glassy GeS2, reaction Ge-S + HBr → Ge-Br + H-S of one molecule with one Ge-S bond, one site chosen for a low-lying TS, d(Ge–S) = 2.21 Å, ∠Ge–S–Ge = 99°, 4 S on the attacked Ge, 2 Ge on the leaving S
functional: rev-vdW-DF2 on r2SCAN+rVV10 geometries
remark: barely checked against measurements; a learned potential made the glass; probably about 0.2 eV too low, to judge by coupled cluster on molecules; the attacked bond doesn't fully break
barrier height ΔE‡ relative to the infinitely separated molecule and glass: -0.09 eV
activation energy Ea from the lowest-energy pre-reaction state at the bond: 0.38 eV

rhombohedral LaAlO3, (Sr_La–H_i) defect complex, charge 0, C1 symmetry, local vibrational mode: the 2nd highest of 3, a bend or wag of H across its bond to O
functional: RPBE at r2SCAN's lattice
harmonic vibrational wavenumber: 1123 cm⁻¹

breaking of the Si-Ge bond in a cluster model of SiGe, SiH2(GeH3)-GeH3, on reaction with HF in the aqueous phase, no additional explicit waters, 1 M etchant, direct pathway without adduct formation
functional: DLPNO-CCSD(T)/CBS//B3LYP-D4 plus ωB97M-V/SMD solvation
remark: this method missed its lab check; the change with temperature is unreliable; ωB97M-V's barriers for Ge and SiGe are far above those from measured etch rates
log10 k (Eyring, per bond, k in s⁻¹, 80 °C, 1 M etchant): -17.9

amorphous indium gallium zinc oxide with an atomic ratio of In:Ga:Zn = 1:2:1, O atom (bonded to 2 Ga and 1 Zn; 3.64 Å from the defect) at interstitial H (charge -1; as a hydroxyl; nearest metals Ga at 2.5 Å, In at 2.7 Å, In at 3.0 Å, Ga at 3.1 Å and Zn at 3.1 Å)
functional: HSE06 on r2SCAN geometries
remark: such values missed their lab check; a learned potential made the glass; it may ionize in a larger cell; metals trap two of the electrons, and in HSE06 such forms are almost never as stable as charge +1
nuclear quadrupole coupling constant C_Q of ¹⁷O: 5.31 MHz

initially bare α-quartz SiO2(0001), closed by siloxane bridges, then modified (added HF: 0.7 per nm²), recoil ejection of SiF from the surface, kick along the outward normal to the group SiF as a whole, which has 3 Si-O bonds to the surface and whose Si lies 1.52 Å below the highest atom, 1.44 nm² cell at 0 K, one trajectory after a recoil of 23.94 eV
functional: r2SCAN molecular dynamics
force pulling the SiF fragment back toward the surface at 5.48 fs: 10.83 eV/Å
force pulling the SiF fragment back toward the surface at 11.2 fs: 12.64 eV/Å
force pulling the SiF fragment back toward the surface at 18.69 fs: 6.73 eV/Å
force pulling the SiF fragment back toward the surface at 27.58 fs: 2.57 eV/Å
force pulling the SiF fragment back toward the surface at 36.5 fs: 2.22 eV/Å
force pulling the SiF fragment back toward the surface at 48.49 fs: 1.56 eV/Å

Ge(100)-(2×1), with one H on each dimer atom, recoil ejection of H from the surface, kick 25° from the outward normal at a random open azimuth to the H atom, which has 1 H-Ge bond to the surface and is outermost, 1.28 nm² cell at 0 K, one trajectory after a recoil of 3.262 eV
functional: r2SCAN molecular dynamics
largest force drawing H back toward the surface: 2.49 eV/Å
height of the H atom above its initial position when the force peaks: 0.48 Å
polar ejection angle θ as the H clears the surface: 35 degrees
tangential kinetic energy of the hydrogen atom as it breaks free of the surface: 0.06 eV
kinetic energy of the substrate when H clears the surface: 0.02 eV
maximum atomic displacement in the slab as the H atom clears the surface: 0.03 Å

OOH on Cl/Ru(0001) at an Cl precoverage of 5.9 atoms/nm², slab cell with a surface area of 1.02 nm²
functional: rev-vdW-DF2
remark: an adsorbed state may be short-lived
smallest bond length between O of the adsorbate and Ru of the surface: 2.07 Å
O–O bond distance in the adsorbate: 1.51 Å
r(O–H) within the adsorbate: 0.99 Å

bare Ir(111) surface, band of the W-Cl stretch of Cl bonded to W (one mode per cell) at the reacting site after the step WCl5 → WCl4* + Cl*, 1.0 nm² per periodic cell
functional: PBEsol
remark: the product may have lower forms
d_avg of the bonds involved in the stretching mode: 2.282 Å

cubic GaP [F-43m, #216], Ga knock-on, 11.9 eV PKA bonded to 4 P, 144-atom supercell, 0 K, recoil along [0.34 0.92 -1], 49° from the direction to a bonded neighbor, impact parameter 1.0 Å relative to the Ga atom 3.7 Å ahead, single trajectory
functional: r2SCAN
remark: not checked against measurements
highest potential energy of any trajectory frame, referenced to the ideal crystal: 9.52 eV

Al(CH3CH(CH2)CH3)2Cp(ads) on aluminum/ruthenium-terminated RuAl(110)
functional: detailed balance with unit sticking on optB88-vdW//rev-vdW-DF2
remark: the same calculation in rev-vdW-DF2 missed its lab check on binding energies; an adsorbate's ring lies on the surface, and has nearly left its metal
base-10 logarithm of the desorption rate constant in s⁻¹ at 200 °C: -13.9
base-10 logarithm of the desorption rate constant in s⁻¹ at 300 °C: -7.7
base-10 logarithm of the desorption rate constant in s⁻¹ at 400 °C: -3.4

3C-SiC [F-43m, #216], point defect Pt_Si, 3C polytype, charge -1, spin 3/2, about Td symmetry, nucleus: C with 4 Si at 1.88 to 1.89 Å, 5.66 Å from the atom with the most spin, mean of 4 alike
functional: HSE06
A(¹³C) principal value (smallest in magnitude): 1.07 MHz
¹³C hyperfine principal value A2 (intermediate in magnitude): 1.07 MHz
¹³C hyperfine tensor eigenvalue with the largest absolute value: 1.27 MHz
core-polarization correction to the ¹³C Fermi-contact hyperfine coupling: 0.02 MHz

glassy TiSi2O6, one Kr atom, static, min.-energy site, 1 cell, d(center–nearest atom) = 3.05 Å in pristine glass, min. contact d(Kr···O) = 3.16 Å
functional: r2SCAN+rVV10
remark: a learned potential made the glass
Kr Bader charge: 0.01 e
max. atomic displ. (host atoms): 0.11 Å
host strain energy: 0.02 eV

alpha-Al2O3, (Mg_Al–Y_Al) defect complex, charge 0, spin 1/2, about C1 symmetry, nucleus: Al with 6 O at 1.80 to 1.99 Å, 1.97 Å from the atom with the most spin
functional: PBEsol on HSE06 geometries
N↑ − N↓ in the atom's Voronoi cell: -0.005 electrons

clean β-Ga2O3(010) surface, surface Ga atom (bonded to 3 O, and to C of the adsorbate; 0.1 Å above the adsorbate-free surface's top heavy atom) beside reacted GaMe3 (split into C2H6Ga (on O) and CH3 (on Ga)), adsorbate coverage of 0.73 per nm²
functional: r2SCAN ΔSCF on r2SCAN+rVV10 geometries
remark: its lab check passed, but had no case like this; the surface is metastable, as it has a lower form; its calibration, in a metal, may not carry over; other products may be lower
Ga 2p3/2 binding energy (referenced to the vacuum level of the adsorbate-free surface, calibrated to one measured line): 1122.64 eV

LaCl3 surface with (10-10) orientation, ligand transfer Cl* + Zn(C2H5)2 → C2H5* + ZnCl(C2H5), which hands C2H5 to a top La atom (originally bonded to 8 Cl), 1.96 nm² slab cell
functional: transition-state theory on r2SCAN+rVV10
remark: this method missed its lab check on barriers; a lower path may exist; the products lie above the transition state
log10 of the rate per empty site in s⁻¹ for gas-phase reactant at 1 Torr crossing the barrier at 150 °C: -4.7
log10 of the rate per empty site in s⁻¹ for gas-phase reactant at 1 Torr crossing the barrier at 250 °C: -3.6
log10 of the rate per empty site in s⁻¹ for gas-phase reactant at 1 Torr crossing the barrier at 350 °C: -2.9
log10 of the rate coefficient in s⁻¹ for crossing the activation barrier from the adsorbed state, 150 °C: -2.0
log10 of the rate coefficient in s⁻¹ for crossing the activation barrier from the adsorbed state, 250 °C: 0.9
log10 of the rate coefficient in s⁻¹ for crossing the activation barrier from the adsorbed state, 350 °C: 2.9

reconstructed bare monoclinic HfO2(001) with O then replaced by 2 F at 11.4 per nm², recoil ejection of HfF from the surface, Hf at z_top − 1.41 Å (z_top = highest atom), HfF kicked as one unit along the outward normal with its shared ligands, bonded to the surface via 3 Hf-O, 3 Hf-F and 1 F-Hf, A = 1.06 nm², T = 0 K, 22.13 eV recoil, single trajectory
functional: r2SCAN molecular dynamics
remark: may be off, as the trajectory didn't conserve energy well
net potential-energy increase ΔEp after 12.87 fs: 2.57 eV
net potential-energy increase ΔEp after 23.47 fs: 4.65 eV
net potential-energy increase ΔEp after 37.64 fs: 6.64 eV
net potential-energy increase ΔEp after 53.61 fs: 8.94 eV
net potential-energy increase ΔEp after 71.78 fs: 9.27 eV
net potential-energy increase ΔEp after 92.08 fs: 10.54 eV

sinoite (Si2N2O), point defect P_Si, spin magnetic moments of 0 and 1 μB in charge states +1 and 0, respectively
functional: r2SCAN
remark: one charge is never the lowest (negative U)
offset ΔQ of the potential energy curve minima for charge states +1 and 0: 3.13 amu^½ Å
maximum ionic displacement between the +1 and 0 charge states: 0.53 Å

cubic Y2O3, point defect Bi_Y, 6-coordinate Y site, mean Y–O bond length 2.28 Å, spin-only moments 1 μB (charge +1) and 0 μB (charge 0)
functional: DD-r2SCAN
remark: one charge is never the lowest (negative U)
donor level (+/0) above Ev: 2.34 eV
donor level (+/0) below Ec: 4.48 eV

cubic IrAl [Pm-3m, #221], Ni diffusion by exchange with a vacancy, substituting for Ir, as a complex with a vacant Ir site
functional: r2SCAN
remark: not checked against measurements; the ideal crystal is unstable in this method; may not be converged with the cell's size
vacancy–solute binding energy, positive for attraction: -0.17 eV

GaN(10-10) with full NH2 coverage of the surface Ga sites and full H coverage of the surface N sites (one per site), reaction N-GaMe2* + NH2 → N-GaMe(NH2)* + Me (ligand's substitution by a radical; following N-H* + GaMe3 → N-GaMe2* + CH4; the grafted Ga is bonded to one N and one NH2 of the surface), in-plane supercell area 0.99 nm²
functional: r2SCAN+rVV10
d(Ga–N) at the TS (bond formed): 1.97 Å
TS bond length of the Ga–C bond that is cleaved: 2.74 Å
lower bound on the imaginary frequency of the transition state: 173 cm⁻¹

single interstitial Ge atom in a-ZrO2, EF at midgap
functional: HSE06 on r2SCAN geometries
remark: not checked against measurements; a learned potential made the glass
most stable charge state: 4 e

Si(110) slab with H atoms on the remaining surface sites, band of the Ge-H stretch of GeH3 bonded to Ge (mixed with the Si-H stretch of SiH bonded to three Si; 2 modes per cell) at the reacting site after the step Ge2H6(g) → GeH3* + GeH3* (at two bonded surface atoms (bare Ge and bare Ge)), 1.3 nm² per periodic cell
functional: PBEsol
remark: not checked against measurements; the product may have lower forms; rough, from few k-points
absolute IR intensity A per cell (E ∥ surface, both directions summed): 580 km/mol

clean β-Si3N4(10-10) surface, Hf atom (in C6H17HfN3; bonded to 3 N, and to 2 N of the surface) of reacted Hf(NMe2)4 (split into C6H17HfN3 (on N and Si), H (on N) and C2H6N (on Si)), adsorbate coverage of 0.76 per nm²
functional: r2SCAN ΔSCF on r2SCAN+rVV10 geometries
remark: not checked against measurements; other products may be lower; less sure, as electrons probably drifted into a level that the hole pulls down; less sure for a transition metal in a compound
ΔBE(Hf 4f7/2) vs. Hf bound to 4 N in Hf(NMe2)4(g): 1.88 eV
screening contribution to the Hf 4f7/2 binding-energy shift relative to gas-phase tetrakis(dimethylamido)hafnium (Hf bonded to 4 N): -1.09 eV

amorphous In-Ga-O with In:Ga = 1:1, O atom (bonded to 2 In and 1 Ga at 1.86 to 2.18 Å), defect-free, melt-quenched sample 7
functional: r2SCAN with semicore states
remark: such values missed their lab check; a learned potential made the glass
nuclear quadrupole coupling constant C_Q of ¹⁷O: 5.04 MHz

cubic diamond (C), point defect Li_C, charge -1, spin 1, about Cs symmetry, nucleus: Li with 6 C at 1.68 to 2.45 Å, part of the defect, 1.81 Å from the atom with the most spin
functional: PBEsol on HSE06 geometries
⁷Li isotropic hyperfine coupling constant: 6.81 MHz
⁷Li dipolar hyperfine coupling T (A∥ = a_iso + 2T): -2.61 MHz
⁷Li quadrupole coupling constant (QCC): 0.56 MHz
N↑ − N↓ in the atom's Voronoi cell: 0.195 electrons

short-circuited metal-ferroelectric-metal capacitor of P4mm KNbO3(001) with NbO2-terminated SrNbO3(001) as the metal, 17 cation planes thick, ending in KO, cubic perovskite SrNbO3 strained to fit the film, started as one domain, polarity named as it started, planes counted from the interface that the polarization points away from
functional: r2SCAN+rVV10
remark: not checked against measurements; the film split into two opposed domains, so its polarization and field are only means
mean cation Bader charge q_Bader in cation plane 13: 0.83 e
mean cation Bader charge q_Bader in cation plane 14: 2.82 e
mean cation Bader charge q_Bader in cation plane 15: 0.83 e
mean cation Bader charge q_Bader in cation plane 16: 2.80 e
mean cation Bader charge q_Bader in cation plane 17: 0.83 e

amorphous InGaZnO4 with a low mass density of 5.53 g cm⁻³, Ga atom (bonded to 4 O; 3.93 Å from the defect) at an O vacancy with one H 2.7 Å away (charge -1; as H on metal; the missing O was bonded to 2 In and 1 Zn; the metals nearest to the vacant site are Zn at 1.7 Å, In at 1.7 Å, In at 2.3 Å, Zn at 3.2 Å and In at 3.3 Å)
functional: r2SCAN
remark: such values missed their lab check; a learned potential made the glass; metals trap two of the electrons, and in HSE06 such forms are almost never as stable as charge +1
⁷¹Ga quadrupole coupling C_Q (eQV_zz/h): 15.2 MHz
asymmetry parameter of the nuclear quadrupole interaction: 0.86

hydroxylated bixbyite In2O3(111) surface with 3.4 bridging OH groups per nm², surface In atom (bonded to 5 O, and to F of the adsorbate; 1.4 Å below the adsorbate-free surface's top heavy atom; one of 2 alike) beside the adsorbed product of the step O-H* + WF6 → O-WF5* + HF, adsorbate coverage of 0.56 per nm²
functional: r2SCAN+rVV10
remark: the product may have lower forms
In-O bond length (min): 2.10 Å
distance from In to its farthest bonded O neighbor: 2.29 Å
interatomic distance of the In-F bond (substrate to adsorbate): 2.33 Å

gaseous TeH(NHtBu), name: (tert-butylamido)hydridotellurium
functional: ωB97X-D3(BJ)
center-to-ligand Te-H separation: 1.668 Å
Te–N distance: 2.002 Å
angle H-Te-N: 100 degrees

isolated Mn atom on a MoS2 monolayer under 1.5% in-plane biaxial tensile strain
functional: transition-state theory on rev-vdW-DF2 with r2SCAN+rVV10's prefactor
remark: the same calculation in r2SCAN+rVV10 missed its lab check on barriers; assumes that the spin changes freely along the path; functionals disagree on its spin
single-path hopping rate in the most favorable direction at 25 °C: 3000 s⁻¹
single-path hopping rate in the most favorable direction at 100 °C: 190000 s⁻¹
single-path hopping rate in the most favorable direction at 250 °C: 2.2e+07 s⁻¹
single-path hopping rate in the most favorable direction at 400 °C: 3.1e+08 s⁻¹

aqueous-phase reaction of OH⁻ with the hydrogen-terminated Si10 cage that cleaves the SiH-Si bond at a corner representing the (111) surface, 3 added explicit waters, c(etchant) = 1 mol/L, along the associative path
functional: ωB97M-V/C-PCM//B3LYP-D4
remark: this method missed its lab check; no saddle was found, so a constrained structure stands in for it; in ωB97M-V/SMD it lies below a neighboring minimum, so is no barrier from that side
G(TS2) − G(separated reactants) for the Si–Si bond-breaking step at 25 °C: 17.4 kJ/mol

rutile TiO2 [P42/mnm, #136], point defect Ru_Ti, charge 0, spin 1, about D2h symmetry, nucleus: O with 1 Ru at 1.95 Å and 2 Ti at 1.99 Å, 1.95 Å from the atom with the most spin, mean of 2 alike
functional: r2SCAN on HSE06 geometries
remark: in a test radical the isotropic part was over 25% off the all-electron value
¹⁷O hyperfine coupling (Axx + Ayy + Azz)/3: -5.64 MHz
axial component of the ¹⁷O hyperfine tensor, (A∥ − A_iso)/2: 4.24 MHz